r2SCAN meta-GGA run on tetragonal Zr2TiCu(1 1 0) surface [P4/mmm], 4.3 Å film finished: electronic density of states near the Fermi level (within about 0.2 eV) = 0.961 states/eV per atom